Computed values

ScGaN2 in C2/m by PW91 -> calculated E_g 1.12 eV
hexagonal trilithium antimonide by PBE+D3 -> calculated E_g 0.48 eV; vs experiment: band gap 1.0 eV (hexagonal, n-type photocathode)
cubic trihafnium tetranitride in I-43d by HSE06@PBE -> calculated E_g 2.14 eV; vs experiment: band gap 1.8 eV (cubic Th3P4 type, nearly direct; spectroscopy combined with theory, soft X-ray spectroscopy)
rocksalt hafnium(III) nitride in Fm-3m, -2.4% biaxial strain in the (001) plane by WC -> calculated E_g 0.00 eV; vs experiment: unstrained HfN (Fm-3m): band gap 0 eV (a metal, no gap)
Ti-Pd compound TiPd in Pmma, at 9 GPa by LDA -> calculated E_g 0.00 eV
cristobalite-type boron orthophosphate by GW (G₀W₀@PBE) -> calculated E_g 10.58 eV
Zr-Mn-Au-In compound ZrMnAuIn in P4mm by PW91 -> calculated E_g 0.00 eV
silver telluride AgTe in P63mc by HSEsol -> calculated E_g 0.00 eV; vs experiment: AgTe (orthorhombic, Pnma): band gap 0.73 eV
Si2N2O (disilicon dinitride oxide) in Cmc21 by r2SCANh -> calculated E_g 6.36 eV
AlB3N4 in P-6m2, at 6 GPa by PBE0 -> calculated E_g 5.51 eV
ZrTiSi2 in Pmc21, -1.2% biaxial strain in the (001) plane by LDA -> calculated E_g 0.00 eV
tetragonal BaTiO3 in P4mm, -1% biaxial strain in the (001) plane by HSE06 -> calculated E_g 3.20 eV; vs experiment: unstrained BaTiO3 (P4mm): band gap 3.4 eV